DFT results

At the r²SCAN+D3(BJ)-ATM level, a Cu atom occupying a Cd lattice site (Cu$_\text{Cd}$) (site 2 of 2) in BeCd$_{3}$O$_{4}$ in No. 31 (1 in 12) shows a substitution energy of 1.60 eV.
According to HSE06, a Te atom occupying a P lattice site (Te$_\text{P}$) (6-fold site) in SrHfP$_{2}$ in No. 160 (1 in 14) has a substitution energy of 0.28 eV.
At the HSE06+D3(BJ) level, a Ta atom occupying a Hf lattice site (Ta$_\text{Hf}$) (site 1 of 3) in Hf$_{3}$Ti$_{2}$Se$_{9}$Te in No. 156 (1 in 9) (remark: doubtful: it includes the strain energy of another functional's geometry) shows a substitution energy of 2.23 eV.
According to PBEsol, a Sn atom occupying a Bi lattice site (Sn$_\text{Bi}$) (site 1 of 2) in BiO$_{2}$ in No. 52 (1 in 16) has a substitution energy of 0.12 eV.
According to AM05, an As atom occupying a P lattice site (As$_\text{P}$) in SrGaP in No. 62 (1 in 8) (remark: doubtful: it includes the strain energy of another functional's geometry) has a substitution energy of 0.04 eV.
At the r²SCAN+SOC level, a Li atom occupying a Ga lattice site (Li$_\text{Ga}$) in Hf$_{5}$Ga in No. 65 (1 in 6) (remark: doubtful: it includes the strain energy of another functional's geometry) shows a substitution energy of 2.07 eV.
According to PET-MAD-S 1.6 (machine-learned potential), Sn substituting for In in Pt3In in C2/m (1 in 8) has a substitution energy of 0.15 eV.
At the OFR2 level, a Cl atom occupying a Se lattice site (Cl$_\text{Se}$) (site 2 of 4) in TaPt$_{3}$Se$_{8}$ in No. 164 (1 in 24) (remark: doubtful: it includes the strain energy of another functional's geometry) shows a substitution energy of 0.39 eV.
According to r²SCAN+D3(BJ), As substituting for Se (site 3 of 3) in K2TeSe3 in P21/c (1 in 12) (remark: doubtful: it includes the strain energy of another functional's geometry) has a substitution energy of 0.83 eV.
According to TM, a Sb atom occupying a Pb lattice site (Sb$_\text{Pb}$) (site 2 of 3) in Pb$_{4}$SSe$_{3}$ in No. 44 (1 in 16) (remark: doubtful: it includes the strain energy of another functional's geometry) has a substitution energy of 1.24 eV.
According to LDA, an Y atom occupying a Ta lattice site (Y$_\text{Ta}$) in A15 Ta$_{3}$Sn (1 in 24) (remark: doubtful: it includes the strain energy of another functional's geometry) has a substitution energy of 0.90 eV.
According to LDA, a W atom occupying a Ti lattice site (W$_\text{Ti}$) in HfTiZn$_{2}$ in No. 123 (1 in 8) (remark: doubtful: it includes the strain energy of another functional's geometry) has a substitution energy of 1.74 eV.